compound  system  method  remark  film thickness from the topmost atom of the uncoated substrate to the topmost atom of the monolayer, ignoring hydrogen [Å]
bare AlN(10-10)  ordered monolayer of the alcohol C10H5F17O (R-OH → RO* + H*, R = 1H,1H,2H,2H-perfluorodecyl, H* on a surface anion), 3.24 molecules per nm², 1 per cell  rev-vdW-DF2  this kind of calculation missed its lab check  12.9
bare (111)-oriented gold surface  ordered monolayer of the sulfonic acid C4H10O3S (R-SO3H → RSO3* + ½ H2, R = butyl), packing density 3.92 molecules/nm², 2 per supercell  rev-vdW-DF2  this kind of calculation missed its lab check; without the herringbone reconstruction  6.8
bare (111)-oriented platinum surface  ordered monolayer of the carboxylic acid C12H24O2 (R-COOH → RCOO* + ½ H2, R = undecyl), packing density 3.75 molecules/nm², 1 per supercell  rev-vdW-DF2  this kind of calculation missed its lab check  12.7
bare (111)-oriented aluminum surface  ordered monolayer of the amine C8H19N (R-NH2 → RNH2*, R = octyl), packing density 4.15 molecules/nm², 2 per supercell  rev-vdW-DF2  this kind of calculation missed its lab check  10.0
Si(110):H (1 H per topmost Si)  ordered monolayer of the alkene C6H12 (Si-H* + R-CH=CH2 → Si-CH2CH2R*, R = butyl), packing density 4.79 molecules/nm², 2 per supercell  rev-vdW-DF2  this kind of calculation missed its lab check  8.0
bare (111)-oriented palladium surface  ordered monolayer of the phosphonic acid C10H6F17O3P (R-PO(OH)2 → RPO3H* + ½ H2, R = 1H,1H,2H,2H-perfluorodecyl), packing density 3.05 molecules/nm², 1 per supercell  rev-vdW-DF2  this kind of calculation missed its lab check; r2SCAN+rVV10's magnetism here may be an artefact  13.4
pristine (110) surface of rutile SnO2  ordered monolayer of the alcohol C10H5F17O (R-OH → RO* + H*, R = 1H,1H,2H,2H-perfluorodecyl, H* on a surface anion), packing density 2.33 molecules/nm², 1 per supercell  rev-vdW-DF2  this kind of calculation missed its lab check; sensitive to the slab's thickness  9.5
bare (111)-oriented rhodium surface  ordered monolayer of the carboxylic acid C5H10O2 (R-COOH → RCOO* + ½ H2, R = butyl), packing density 4.02 molecules/nm², 1 per supercell  rev-vdW-DF2  this kind of calculation missed its lab check  6.4